Simulation summary

We ran DFT-r2SCAN on Nb4VMo [P-3m1, no. 164] and found that its average partial charge on niobium by Bader partitioning is 0.10 e, its average partial charge on vanadium by Bader partitioning is 0.35 e and its average partial charge on molybdenum by Bader partitioning is -0.76 e. When NdZnB5O10 [P21/c, no. 14] is calculated with DFT-r2SCAN, the average partial charge on neodymium by Bader partitioning is 2.33 e, the average partial charge on zinc by Bader partitioning is 1.43 e, the average partial charge on boron by Bader partitioning is 2.43 e and the average partial charge on oxygen by Bader partitioning is -1.59 e. When TcCl3 [C2/m] is calculated with r2SCAN+rVV10, the average partial charge on technetium by Bader partitioning is 1.34 e and the average partial charge on chlorine by Bader partitioning is -0.45 e. When Cs2SrBrCl3 [Immm, no. 71] is calculated with r2SCAN+rVV10, the average partial charge on cesium by Bader partitioning is 0.88 e, the average partial charge on strontium by Bader partitioning is 1.59 e, the average partial charge on bromine by Bader partitioning is -0.80 e and the average partial charge on chlorine by Bader partitioning is -0.85 e. We ran r2SCAN+U on NiTiWO6 [P-31c, no. 163] and found that its average partial charge on nickel by Bader partitioning is 1.45 e, its average partial charge on titanium by Bader partitioning is 2.37 e, its average partial charge on tungsten by Bader partitioning is 3.19 e and its average partial charge on oxygen by Bader partitioning is -1.17 e. When LaAu4Sn12 [Im-3, no. 204] is calculated with DFT-r2SCAN, the average partial charge on lanthanum by Bader partitioning is 1.53 e, the average partial charge on gold by Bader partitioning is -1.06 e and the average partial charge on tin by Bader partitioning is 0.22 e. We ran r2SCAN+U on Li4ScUO6 [C2, no. 5] and found that its average partial charge on lithium by Bader partitioning is 0.91 e, its average partial charge on scandium by Bader partitioning is 2.04 e, its average partial charge on uranium by Bader partitioning is 2.70 e and its average partial charge on oxygen by Bader partitioning is -1.39 e. We ran r2SCAN+rVV10 on SrBrCl [P21/m, no. 11] and found that its average partial charge on strontium by Bader partitioning is 1.62 e, its average partial charge on bromine by Bader partitioning is -0.80 e and its average partial charge on chlorine by Bader partitioning is -0.82 e. We ran DFT-r2SCAN on Ca6Zn5Ga [Cmmm, no. 65] and found that its average partial charge on calcium by Bader partitioning is 1.29 e, its average partial charge on zinc by Bader partitioning is -1.24 e and its average partial charge on gallium by Bader partitioning is -1.56 e. We ran r2SCAN+U on CuMg2F6 [P42/mnm, no. 136] and found that its average partial charge on copper by Bader partitioning is 1.48 e, its average partial charge on magnesium by Bader partitioning is 1.80 e and its average partial charge on fluorine by Bader partitioning is -0.85 e. We ran r2SCAN+rVV10 on CeAgH2Br8 [P-1, no. 2] and found that its average partial charge on silver by Bader partitioning is 0.65 e, its average partial charge on cerium by Bader partitioning is 2.04 e, its average partial charge on hydrogen by Bader partitioning is 0.20 e and its average partial charge on bromine by Bader partitioning is -0.39 e. When V6IrAl [Pm-3, no. 200] is calculated with DFT-r2SCAN, the average partial charge on vanadium by Bader partitioning is 0.45 e, the average partial charge on iridium by Bader partitioning is -2.44 e and the average partial charge on aluminum by Bader partitioning is -0.26 e. We ran DFT-r2SCAN on Li2YbGeO2S2 [C2] and found that its average partial charge on lithium by Bader partitioning is 0.89 e, its average partial charge on ytterbium by Bader partitioning is 1.60 e, its average partial charge on germanium by Bader partitioning is 1.90 e, its average partial charge on oxygen by Bader partitioning is -1.43 e and its average partial charge on sulfur by Bader partitioning is -1.21 e. When Cs3YAc2O6 [C2/m, no. 12] is calculated with DFT-r2SCAN, the average partial charge on cesium by Bader partitioning is 0.79 e, the average partial charge on yttrium by Bader partitioning is 2.18 e, the average partial charge on actinium by Bader partitioning is 2.18 e and the average partial charge on oxygen by Bader partitioning is -1.48 e. We ran r2SCAN+rVV10 on Cs4Ce3USe8 [R-3m] and found that its average partial charge on cesium by Bader partitioning is 0.77 e, its average partial charge on cerium by Bader partitioning is 1.81 e, its average partial charge on uranium by Bader partitioning is 1.86 e and its average partial charge on selenium by Bader partitioning is -1.30 e. We ran DFT-r2SCAN on Zr2MnZn6 [P-3m1] and found that its average partial charge on zirconium by Bader partitioning is 1.42 e, its average partial charge on manganese by Bader partitioning is 0.16 e and its average partial charge on zinc by Bader partitioning is -0.50 e. We ran DFT-r2SCAN on Ti4VFe [C2/m, no. 12] and found that its average partial charge on titanium by Bader partitioning is 0.66 e, its average partial charge on vanadium by Bader partitioning is -0.65 e and its average partial charge on iron by Bader partitioning is -1.98 e. We ran DFT-r2SCAN on Sr7GeN6 [Pbcn, no. 60] and found that its average partial charge on strontium by Bader partitioning is 1.39 e, its average partial charge on germanium by Bader partitioning is 1.76 e and its average partial charge on nitrogen by Bader partitioning is -1.91 e. When Cr6C2N [P-31m] is calculated with DFT-r2SCAN, the average partial charge on chromium by Bader partitioning is 0.83 e, the average partial charge on carbon by Bader partitioning is -1.63 e and the average partial charge on nitrogen by Bader partitioning is -1.70 e. We ran DFT-r2SCAN on MgBe13 [Fm-3c, no. 226] and found that its average partial charge on magnesium by Bader partitioning is 1.67 e and its average partial charge on beryllium by Bader partitioning is -0.13 e. When Hg3UBr6 [Pnnm, no. 58] is calculated with r2SCAN+rVV10, the average partial charge on mercury by Bader partitioning is 0.25 e, the average partial charge on uranium by Bader partitioning is 2.25 e and the average partial charge on bromine by Bader partitioning is -0.50 e. When antiperovskite Ce3AlN is calculated with DFT-r2SCAN, the average partial charge on cerium by Bader partitioning is 1.15 e, the average partial charge on aluminum by Bader partitioning is -1.65 e and the average partial charge on nitrogen by Bader partitioning is -1.79 e. When Rb7AuO2I2 [Imm2] is calculated with r2SCAN+rVV10, the average partial charge on rubidium by Bader partitioning is 0.78 e, the average partial charge on gold by Bader partitioning is -0.82 e, the average partial charge on oxygen by Bader partitioning is -1.49 e and the average partial charge on iodine by Bader partitioning is -0.82 e. When HgIn2Te2 [P21/m, no. 11] is calculated with r2SCAN+rVV10, the average partial charge on mercury by Bader partitioning is -0.12 e, the average partial charge on indium by Bader partitioning is 0.69 e and the average partial charge on tellurium by Bader partitioning is -0.63 e.